1. ordered Hf0.5Ti0.5S2(010) (Pc, No. 7), 12.4 Å film: DFT (r2SCAN) electron affinity (EA) 5.23 eV
2. ordered CdS0.5Se0.5(11-20) (R3m, No. 160), 4.2 Å film: rev-vdW-DF2 electron affinity (EA) 3.97 eV